Computed values

Within HSEsol, Pb2SeTe (P4/mmm) (remark: doubtful: it includes the strain energy of another functional's geometry) is found to have an energy relative to the Imma ordering of 13.82 meV atom⁻¹. Within HSE06 hybrid DFT, tetragonal SnPtS4 (P-4m2, #115) is found to have an energy relative to the Imma ordering of -1.844 meV atom⁻¹.